Simulation summary

clean Ir(111), reaction RuCp2 → C10H9Ru* + H* (by C-H scission; RuCp2 = bis(cyclopentadienyl)ruthenium), 1.02 nm² supercell
functional: RPBE//r²SCAN+rVV10
remark: r2SCAN+rVV10 missed its lab check on barriers; a higher saddle may lie on the way
transition-state energy referenced to the reactants at infinite separation: 1.81 eV

clean Cu(111), RuO4 adsorbed on a full inhibitor layer of thiophene (bound by thiophene → C4H3S* + ½ H2; 4.7 per nm²), less one molecule per cell,, 1.48 nm² supercell
functional: transition-state theory on rev-vdW-DF2//r²SCAN+rVV10
remark: not checked against measurements; with estimated vibrations
Arrhenius desorption activation energy of the intact molecule at 250 °C: 2.58 eV
log10 of the first-order rate constant for molecular desorption in s⁻¹ at 150 °C: -13.8
log10 of the first-order rate constant for molecular desorption in s⁻¹ at 250 °C: -7.9
log10 of the first-order rate constant for molecular desorption in s⁻¹ at 350 °C: -3.9

clean W(110), HfCl4 adsorbed on a full inhibitor layer of 1-octanethiol (bound by OctSH → C8H17S* + ½ H2; 6.1 per nm²), 1.48 nm² supercell
functional: optB88-vdW//r²SCAN+rVV10
remark: not checked against measurements
ΔE_ads for the molecularly adsorbed state (negative = stable): -0.41 eV

model native oxide of Mo: a-MoO₃, 4.1 OH nm⁻², reaction O-H* + HfCl4 → O-HfCl3* + HCl at a full inhibitor layer of pyridine (bound by pyridine → C5H4N* + H*; 2.0 per nm²), cell footprint 1.46 nm², gas pressure set to 10 Pa
functional: transition-state theory on r²SCAN+rVV10
remark: not checked against measurements; from a constrained structure, not a true saddle; its electronic state is in doubt; one patch of a glass that a learned potential made; with estimated vibrations
Arrhenius activation energy for reaction from the adsorbed state (250 °C): 0.81 eV
log10(k/s⁻¹) from the adsorbed state at 250 °C: 5.3

disordered RuO2 layer on Ru(0001), with 3.8 OH per nm² (a model of ruthenium's native oxide), reaction O-H* + Ru(tmm)(CO)3 → O-Ru(CO)3(tmm·H)* (Ru(tmm)(CO)3 = tricarbonyl(trimethylenemethane)ruthenium) at a full inhibitor layer of 3-hexyne (bound by hexyne → C6H10*; 0.6 per nm²), 1.57 nm² cell
functional: rev-vdW-DF2//r²SCAN+rVV10
remark: not checked against measurements; its electronic state is in doubt; one patch of a glass that a learned potential made
reaction energy from the separated reactants to the adsorbed products: -1.21 eV

TiN(111), with a full layer of NH in the places of the next N, reaction N-H* + MoOCl4 → N-MoCl4(OH)*, 0.93 nm² cell
functional: RPBE//r²SCAN+rVV10
remark: not checked against measurements
reaction energy from the separated reactants to the adsorbed products: 0.33 eV

clean Ru(0001), Co(CO)3(NO) adsorbed, 1.01 nm² supercell
functional: optB88-vdW//r²SCAN+rVV10
remark: not checked against measurements
ΔE_ads for the molecularly adsorbed state (negative = stable): -3.35 eV

bare Mo(110), reaction C4H9S* + H2 → BuSH + H* at a full inhibitor layer of butanethiol (bound by BuSH → C4H9S* + ½ H2; 5.9 per nm²), 1.54 nm² cell
functional: r²SCAN+rVV10
remark: this method missed its lab check on layers' densities and losses
reaction energy from the separated reactants to the separated products: 1.88 eV